Al4P3N (P-43m); GGA-PBEsol; bulk modulus K: 104 GPa
LuCoIrGe2 (I-4m2); r²SCAN; bulk modulus K: 159 GPa
PtRh2Zn (Cmmm); r²SCAN; bulk modulus K: 235 GPa
KGaSi (P-6m2); GGA-PBEsol; bulk modulus K: 35 GPa